amine-functionalized monoclinic HfO2(001) bearing 3.8 bridging NH2 and 3.8 bridging OH groups per square nanometer, surface Hf atom (bonded to 6 O; 1.7 Å below the adsorbate-free surface's top heavy atom) beside reacted SiMe3Cl (split into C3H9Si (on N) and Cl (on Hf)), adsorption density 0.95 nm⁻² / PBEsol ΔSCF on r2SCAN+rVV10 geometries (remark: its lab check passed, but had no case like this; the surface is metastable, as it has a lower form; its calibration, in a metal, may not carry over; other products may be lower; less sure for a transition metal in a compound) / Hf 4f7/2 XPS binding energy referred to the vacuum level of the surface before adsorption and calibrated to a single measured peak 20.47 eV
α-cristobalite SiO2(101) with 4.9 single silanols per nm², Hf atom (in C8H21HfN2O; bonded to O and 2 N, and to 2 O of the surface) of the adsorbed product of the step O-Hf(NEt2)3* + H2O → O-Hf(NEt2)2(OH)* + HNEt2 (earlier: Hf(NEt2)4 binds at O-H and loses NEt2 as HNEt2), coverage 0.61 per nm² / r2SCAN ΔSCF on r2SCAN+rVV10 geometries (remark: its lab check passed, but had no case like this; its calibration, in a metal, may not carry over; the product may have lower forms; less sure for a transition metal in a compound) / Hf 4f7/2 XPS binding energy referred to the vacuum level of the surface before adsorption and calibrated to a single measured peak 21.09 eV
0.5 ML O(3-fold hollow)/Mo(110)-(2×1), Hf atom (bonded to 3 N and 5 C, and to 2 O of the surface) of intact adsorbed HfCp(NMe2)3, adsorption density 0.89 nm⁻² / RPBE ΔSCF on r2SCAN+rVV10 geometries (remark: its lab check passed, but had no case like this; its calibration, in a metal, may not carry over; at best metastable, as a reacted form is lower; less sure for a transition metal in a compound) / Hf 4f7/2 core-electron binding energy (CEBE) from E_F on a scale anchored to one measured line 16.21 eV
hydroxylated α-Al2O3(0001) (15.3 bridging OH/nm²), Hf atom (in C6H17HfN2O; bonded to O and 2 N, and to 3 O of the surface) of the adsorbed product of the step O-Hf(NEtMe)3* + H2O → O-Hf(NEtMe)2(OH)* + HNEtMe (earlier: Hf(NEtMe)4 binds at O-H and loses NEtMe as HNEtMe), adsorption density 0.73 nm⁻² / PBEsol ΔSCF on r2SCAN+rVV10 geometries (remark: its lab check passed, but had no case like this; its calibration, in a metal, may not carry over; the product may have lower forms; less sure for a transition metal in a compound) / Hf 4f7/2 XPS binding energy referred to the vacuum level of the surface before adsorption and calibrated to a single measured peak 19.20 eV